{"formula": "orthorhombic InAsSe", "sg": "Pnma", "xc": "HSE06 under pressure (with r2SCAN's cells and pressures)", "volume deformation potential a_V of the smallest direct HSE06 gap [eV]": 1.41}
{"formula": "orthorhombic Ca3GaAs3", "sg": "Pnma", "xc": "r2SCAN+rVV10", "average volume per atom [Å³/atom]": 24.2}
{"formula": "monoclinic BiSc15Ta16O64", "sg": "C2", "xc": "DFT (r2SCAN)", "average volume per atom [Å³/atom]": 11.8}
{"formula": "vacancy-ordered layered perovskite cesium bismuth bromide", "xc": "r2SCAN+rVV10", "enthalpy of formation [eV per atom]": -1.42}